1. BaAuF (space group Cmcm): r2SCAN+rVV10 absorption of a small sphere in water (400 to 700 nm) 4.7 μm²/μm³, absorption of a small sphere in water (700 to 1350 nm) 0.32 μm²/μm³
2. MgHf2Ag (space group No. 99): r²SCAN absorption of a small sphere in water (400 to 700 nm) 14 μm²/μm³, absorption of a small sphere in water (700 to 1350 nm) 4.1 μm²/μm³
3. CrAl5 (space group No. 167): r²SCAN absorption of a small sphere in water (400 to 700 nm) 7.1 μm²/μm³, absorption of a small sphere in water (700 to 1350 nm) 2.5 μm²/μm³
4. Sr3Mg7Pd4 (space group No. 12): r²SCAN absorption of a small sphere in water (400 to 700 nm) 32 μm²/μm³, absorption of a small sphere in water (700 to 1350 nm) 3.8 μm²/μm³
5. La4Mg3Al (space group No. 166): r²SCAN absorption of a small sphere in water (400 to 700 nm) 17 μm²/μm³, absorption of a small sphere in water (700 to 1350 nm) 4.5 μm²/μm³
6. ordered Mg4In2.5Ga0.5 (space group No. 82): r²SCAN absorption of a small sphere in water (400 to 700 nm) 6.7 μm²/μm³, absorption of a small sphere in water (700 to 1350 nm) 1.6 μm²/μm³
7. YRh4Ga6 (space group No. 187): r²SCAN absorption of a small sphere in water (400 to 700 nm) 18 μm²/μm³, absorption of a small sphere in water (700 to 1350 nm) 4.6 μm²/μm³
8. Ti3TaIr12 (space group No. 123): r²SCAN absorption of a small sphere in water (400 to 700 nm) 5.5 μm²/μm³, absorption of a small sphere in water (700 to 1350 nm) 4.3 μm²/μm³
9. Rh4Zn2GaGe (space group P4/mmm): r²SCAN absorption of a small sphere in water (400 to 700 nm) 15 μm²/μm³, absorption of a small sphere in water (700 to 1350 nm) 6.0 μm²/μm³
10. rutile-type TaO2: r²SCAN absorption of a small sphere in water (400 to 700 nm) 33 μm²/μm³, absorption of a small sphere in water (700 to 1350 nm) 14 μm²/μm³
11. RhPt2Ag (space group P4/mmm): r²SCAN absorption of a small sphere in water (400 to 700 nm) 13 μm²/μm³, absorption of a small sphere in water (700 to 1350 nm) 2.8 μm²/μm³
12. CaScRh (space group P4/nmm): r²SCAN absorption of a small sphere in water (400 to 700 nm) 20 μm²/μm³, absorption of a small sphere in water (700 to 1350 nm) 5.6 μm²/μm³
13. La6Ru2In (space group No. 12): r²SCAN absorption of a small sphere in water (400 to 700 nm) 14 μm²/μm³, absorption of a small sphere in water (700 to 1350 nm) 5.0 μm²/μm³
14. AmSi2 (space group No. 141): r²SCAN absorption of a small sphere in water (400 to 700 nm) 16 μm²/μm³, absorption of a small sphere in water (700 to 1350 nm) 4.5 μm²/μm³
15. SrCuZn2 (space group No. 166): r²SCAN absorption of a small sphere in water (400 to 700 nm) 42 μm²/μm³, absorption of a small sphere in water (700 to 1350 nm) 4.9 μm²/μm³
16. La3RhPt2In3 (space group No. 189): r²SCAN absorption of a small sphere in water (400 to 700 nm) 18 μm²/μm³, absorption of a small sphere in water (700 to 1350 nm) 6.8 μm²/μm³
17. TlBa2CuO5 (Tl-1201): r²SCAN absorption of a small sphere in water (400 to 700 nm) 11 μm²/μm³, absorption of a small sphere in water (700 to 1350 nm) 16 μm²/μm³
18. PtCu5Zn4 (space group No. 12): r²SCAN absorption of a small sphere in water (400 to 700 nm) 24 μm²/μm³, absorption of a small sphere in water (700 to 1350 nm) 1.9 μm²/μm³
19. YScRuIn (space group P4mm): r²SCAN absorption of a small sphere in water (400 to 700 nm) 15 μm²/μm³, absorption of a small sphere in water (700 to 1350 nm) 4.9 μm²/μm³
20. ordered Pd3In0.75Ga0.25 (space group No. 123): r²SCAN absorption of a small sphere in water (400 to 700 nm) 16 μm²/μm³, absorption of a small sphere in water (700 to 1350 nm) 4.6 μm²/μm³
21. ScZn4Ga (space group P6/mmm): r²SCAN absorption of a small sphere in water (400 to 700 nm) 14 μm²/μm³, absorption of a small sphere in water (700 to 1350 nm) 3.9 μm²/μm³
22. Cu2TiS4 (space group No. 74): r²SCAN absorption of a small sphere in water (400 to 700 nm) 22 μm²/μm³, absorption of a small sphere in water (700 to 1350 nm) 7.1 μm²/μm³
23. Sc2ZrPd4Si4 (space group No. 71): r²SCAN absorption of a small sphere in water (400 to 700 nm) 14 μm²/μm³, absorption of a small sphere in water (700 to 1350 nm) 4.9 μm²/μm³
24. SrPdAuAl2 (space group No. 129): r²SCAN absorption of a small sphere in water (400 to 700 nm) 30 μm²/μm³, absorption of a small sphere in water (700 to 1350 nm) 3.5 μm²/μm³